Simulation summary

compound	space group	functional	result
Sc2MgAg	P4/mmm	DFT-r2SCAN	quadrupole coupling size (Mg) 4.26 MHz; highest NQR line (Mg) 1.28 MHz; field gradient Vzz (Ag) 6.29 ×10²¹ V/m²; field gradient's asymmetry (Ag) 0.00
KOsBr6	R-3m, rhombohedral	r2SCAN+rVV10	quadrupole coupling size (Br) 303 MHz; highest NQR line (Br) 152 MHz
Ca2MgAsP	Cmc21, orthorhombic	DFT-r2SCAN	quadrupole coupling size (As) 34.3 MHz; highest NQR line (As) 18.2 MHz; field gradient Vzz (P) 1.97 ×10²¹ V/m²; field gradient's asymmetry (P) 0.03
NaHoS2	R-3m, rhombohedral	DFT-r2SCAN	quadrupole coupling size (S) 0.068 MHz; highest NQR line (S) 0.034 MHz
MnGaTaO6	P42nm	r2SCAN+U	quadrupole coupling size (Ga) 6.47 MHz; highest NQR line (Ga) 3.29 MHz; field gradient Vzz (Ta) -13.3 ×10²¹ V/m²; field gradient's asymmetry (Ta) 0.83; quadrupole coupling size (Ta) 1017 MHz; highest NQR line (Ta) 202 MHz
RbBiCl4	C2/c	r2SCAN+rVV10	quadrupole coupling size (Bi) 82.9 MHz; highest NQR line (Bi) 13.7 MHz
RbHgScCl6	P-31c	r2SCAN+rVV10	quadrupole coupling size (Sc) 2.26 MHz; highest NQR line (Sc) 0.484 MHz; field gradient Vzz (Cl) -6.79 ×10²¹ V/m²; field gradient's asymmetry (Cl) 0.70; quadrupole coupling size (Cl) 13.4 MHz; highest NQR line (Cl) 7.24 MHz
PdCuAg14	Amm2, orthorhombic	DFT-r2SCAN	quadrupole coupling size (Cu) 7.40 MHz; highest NQR line (Cu) 3.75 MHz